Calculated properties

r2SCAN run on SrPt4P6 (C2/c) finished: formation enthalpy = -0.93 eV per atom
r²SCAN+U+rVV10 run on triclinic Na3Fe4O8 (P-1) finished: formation enthalpy = -1.68 eV per atom
r2SCAN run on cubic Mn2HfAl (Fm-3m), (210) surface (remark: perhaps lowered by a distortion) finished: γ_surf = 1.79 J m-2
HSE06 run on monoclinic CsRbMo3Tc3Sb3Se3 (P21/m) finished: calculated electronic band gap = 0.35 eV
PBEsol run on Hf4CuAu3 (Pmm2), (001) surface finished: γ_surf = 1.69 J m-2
r2SCAN run on orthorhombic La2W2O9 (Pbcn) finished: bulk modulus B = 75 GPa
r2SCAN run on Ca3Hf2O7 (Cmc21), (110) surface finished: γ_surf = 1.25 J m-2
r2SCAN run on CoPt2 (P63/mmc) finished: Wulff-averaged surface energy = 1.46 J m-2, fraction of the Wulff shape covered by the predominant {hkl} family = 44 %, ECS flatness = 1.69, particle elongation (Gibbs–Wulff construction) = 1, equilibrium morphology sphericity = 0.85, formation energy at a particle size of 5 nm = 0.090 eV per atom
r2SCAN run on TiRu2Al5Si (C2) finished: net magnetization = 0.00 μB/atom
r2SCAN run on triclinic Tl4Ca8FeTiTa10O39 (P1) (remark: the magnetic order is undecided) finished: net magnetization = 0.06 μB/atom
HSE06 run on tetragonal CaCuN (P42/mmc) finished: calculated electronic band gap = 1.38 eV
r2SCAN run on monoclinic Hf4O7(CO3) (P21) finished: shear modulus G = 73 GPa, modulus of elasticity in tension = 188 GPa
PBEsol run on orthorhombic Sc3C2 (Fddd), (001) surface finished: work function = 2.56 eV
the study of adsorption in HSE06+D4 (starting from r²SCAN's structures) run on Cu2BeSiSe2S2 (C2), (100) surface, slab: large finished: ΔE_ads(CO) at the HSE06-D4 level = -0.87 eV
r2SCAN run on orthorhombic AgAlSnSe4 (Imma), (110) surface (remark: may be polar) finished: γ_surf = 0.39 J m-2
r2SCAN run on rhombohedral Sc3Hf2B4N3 (R-3m) finished: crystal density = 7.47 g/cm^3, energy above the lowest-energy combination of other phases = 99 meV/atom, energy of cohesion = 6.85 eV per atom, DOS at the Fermi level = 0.17 per eV per atom
HSE06 run on trigonal ordered ZrTe0.5S1.5 (P-3m1) finished: calculated min. direct gap = 0.68 eV, calculated fundamental gap including spin–orbit effects = 0.38 eV
r²SCAN+rVV10 run on orthorhombic YICl2 (Cmcm) finished: atomic volume = 27.9 Å3/atom
r2SCAN run on LaYCoAlO6 (P21), (100) surface, no spin finished: γ_surf = 1.66 J m-2
r2SCAN run on Ba2V2Te2O11 (P21/m) finished: shear modulus G = 23 GPa, modulus of elasticity in tension = 60 GPa
r2SCAN run on rhombohedral Pb8Cd(BO3)6 (R-3) finished: crystal density = 6.93 g/cm^3, energy above the lowest-energy combination of other phases = 1 meV/atom, energy of cohesion = 5.31 eV per atom; vs measured: density = 7.159 g/cm³ (X-ray density)
r²SCAN+rVV10 run on triclinic Mg8MoSn7Sb15Te (P1) finished: formation enthalpy = -0.13 eV per atom
r2SCAN run on monoclinic Sn6As4OS (Pm), (201) surface finished: γ_surf = 0.28 J m-2
r2SCAN run on rhombohedral LuBiMg2O6 (R3) finished: shear modulus G = 69 GPa, modulus of elasticity in tension = 176 GPa
the study of adsorption in BEEF-vdW (on RPBE's structures) run on cubic ReN (Pm-3m), (100) surface, slab: large finished: BEEF-vdW ensemble spread of the H* binding energy = 0.06 eV, BEEF-vdW ensemble spread of the N* binding energy = 0.18 eV, BEEF-vdW ensemble uncertainty in the adsorption energy difference between H and N = 0.14 eV
r2SCAN run on monoclinic Mn2Pt2Cu3 (C2/m) finished: largest atomic magnetic moment = 3.94 Bohr magnetons, spontaneous magnetization = 0.00 T, Fermi-level spin polarization magnitude = 0.00 %, ferromagnetic stabilization energy relative to the lowest competing magnetic order = -114 meV per magnetic atom
r²SCAN+rVV10 run on monoclinic HfTi2O6 (C2/m) finished: formation enthalpy = -3.48 eV per atom
the study of a defect (r²SCAN, against HSE06's band edges) run on Cu2ZnSiSe4 (P-421m), interstitial H finished: defect formation energy at mid-gap under the most favorable growth conditions = 1.66 eV
r2SCAN run on tetragonal Co8Rh (I4/mmm) finished: crystal density = 9.39 g/cm^3, energy above the lowest-energy combination of other phases = 16 meV/atom, energy of cohesion = 4.80 eV per atom, DOS at the Fermi level = 0.72 per eV per atom
r²SCAN+rVV10 run on Cs12Ag5CuSnTa5Te20Se4 (F222) finished: shear modulus G = 6 GPa, modulus of elasticity in tension = 15 GPa
r²SCANh run on Ti3Sn12OsO32 (Fmmm) finished: formation enthalpy = -2.07 eV per atom
r²SCAN+U run on monoclinic CuScTi10O22 (C2/m) finished: crystal density = 4.00 g/cm^3, energy above the lowest-energy combination of other phases = 32 meV/atom